ordered InSb$_{0.25}$P$_{0.75}$ (P$\bar{4}$3m) | DFT-PBE (remark: doubtful: it includes the strain energy of another functional's geometry) | energy of mixing from InP and InSb in the F-43m structure 43.09 meV/atom
ordered InSb$_{0.75}$P$_{0.25}$ (P$\bar{4}$3m) | hybrid DFT (HSE06) (remark: doubtful: it includes the strain energy of another functional's geometry) | energy of mixing from InP and InSb in the F-43m structure 37.21 meV/atom